DFT results

Pt3GaSi5 [No. 44] was studied in a search for other structures (r²SCAN, from learned potentials' guesses), where its height above the crystal of the lowest other structure that a search finds equals 2 meV per atom. Ti2TaW2C5 [No. 194] was studied in r²SCAN, where its calculated band gap equals 0.00 eV. Within r²SCAN, a H interstitial defect in La15Pt44B16 [No. 123] is found to have a binding energy of one added H atom of 0.31 eV, a volume that one added H atom takes up of 1.9 Å³ and a change of the cell's net moment with one H atom added of 0.00 μB. The (100) surface of LiAgHgSnS4 [I-4] was studied in r²SCAN, where its surface energy equals 0.43 J/m². NiRu2Al3 [No. 65] was studied in r²SCAN, where its net moment equals 0.00 μB per atom. Within r²SCAN, BaCu9Al4 [No. 166] is found to have an energy of formation of -0.16 eV per atom. Within r²SCAN, RbBa2AgHg2Se2S2F2 [No. 12] is found to have an energy of formation of -1.74 eV per atom. Within r²SCAN, BaCuBe12 [No. 226] is found to have a shear modulus of 82 GPa and a Young's modulus of 188 GPa. The (151) surface of W4BeB4 [Cmcm] was studied in r²SCAN, where its work function equals 4.77 eV. Within r²SCAN+rVV10, CsAlTa4Te4 [No. 71] is found to have a net moment of 0.00 μB per atom. The (10-11) surface of ReIr [P-6m2] was studied in r²SCAN, where its surface energy equals 3.45 J/m². Within HSE06, Cs4Rb10Si4Te3F24 [No. 166] is found to have a calculated band gap of 2.95 eV.